Computed values

ScHfIrPtSb2 (R3m, rhombohedral) was studied in DFT-r2SCAN, where its net magnetic moment μ equals 0.00 Bohr magnetons per atom.
Within r2SCAN+rVV10, the (001) surface of Ti(NH3)2(CH4)F4·H2O (P1) (another cut) is found to have a surface formation energy of 0.15 J/m^2.
Within DD-r2SCANH with spin-orbit coupling, CsSrAsO3 (P213) is found to have a bandgap difference (lowest direct − fundamental, DD-r2SCANH) of 0.07 eV.
Within DFT-PBEsol, Zr2N (I41/amd, tetragonal) is found to have a bulk elastic modulus of 171 GPa.
Li3Sb (Fm-3m) (temperature: 600, bands: hse06, doping: 21) was studied in Boltzmann transport at a constant relaxation time (r2SCAN's bands fitted to HSE06's, with spin-orbit coupling), where its Seebeck coefficient at 600 K and a hole concentration of 10²¹ cm⁻³ in the constant relaxation time approximation equals 75 μV K⁻¹, its inertial (conductivity) effective mass at 10²¹ holes/cm³ and 600 K equals 0.52 m_0, its complexity factor Nv*K* for p-type doping of 10²¹ carriers/cm³ at 600 K equals 3.9, its p-type power factor maximised over carrier concentration at 600 K for a 10 fs scattering time equals 33.7 μW/(cm K²), its maximum p-type power factor along the best axis at 600 K (τ = 10 fs) equals 33.7 μW/(cm K²) and its ratio of the maximum p-type power factor along the best axis to the worst-axis power factor at the same carrier concentration and 600 K equals 1.0.
Within DFT-HSE06, ordered Ga0.75Al1.25O3 (R3, rhombohedral) is found to have a calculated bandgap of 6.36 eV.
Within r2SCAN+rVV10, Ga4Bi3Sb (I-42m, tetragonal) is found to have a rigidity modulus of 27 GPa and a modulus of elasticity in tension of 67 GPa.
Within a learned potential, harmonic, on a structure that the potential relaxed and DFT didn't, KNa4LiAl2F12 (R3, rhombohedral) is found to have a lowest Γ-point optical phonon frequency from a machine-learned potential (negative if imaginary) of 62 1/cm, a ML-potential frequency of the top Gamma-point phonon excluding the LO shift of 688 1/cm, a minimum phonon frequency over cell-doubling q-points with a machine-learned interatomic potential (negative values denote imaginary frequencies) of 35 1/cm, an imaginary soft-mode frequency from an ML potential (most negative value, 0 if none) of 0 1/cm, a MLIP maximum phonon frequency of 690 1/cm and an average phonon frequency from a machine-learning interatomic potential of 292 1/cm.
LaBiSb (I4/mmm, tetragonal) was studied in r2SCAN+rVV10, where its cell volume per atom equals 32.1 Å3/atom.
Cd2Si2As3P (C2, monoclinic) was studied in DFT-r2SCAN, where its rigidity modulus equals 36 GPa and its modulus of elasticity in tension equals 94 GPa.
A (110)-oriented surface of LuPtSn (F-43m, cubic) was studied in DFT (LDA), where its work function Φ equals 4.08 eV.
CaV4O11 (Cmcm, orthorhombic) was studied in DD-r2SCANH, where its calculated bandgap equals 4.89 eV.